Computed values

[PBEsol on HSE06 geometries] 2H-aluminum nitride, Ti_Al–Si_Al pair, charge 0, spin 1, about C1 symmetry, nucleus: Al with 4 N at 1.85 to 1.91 Å, 2.95 Å from the atom with the most spin: aluminum-27 nuclear quadrupole coupling eQV_zz/h = 1.26 MHz, ∫(ρ↑ − ρ↓) dV over the atom's Voronoi cell = 0.025 electrons
[DD-PBE0 on HSE06 geometries] alpha-Al2O3 [R-3c], Cl on O's site next to Ga on Al's site, charge 0, spin 1/2, about C1 symmetry, nucleus: Al with 5 O at 1.78 to 2.00 Å and 1 Cl at 2.13 Å, 4.18 Å from the atom with the most spin (remark: this charge is never the stable one): aluminum-27 nuclear quadrupole coupling eQV_zz/h = -4.72 MHz, ∫(ρ↑ − ρ↓) dV over the atom's Voronoi cell = 0.005 electrons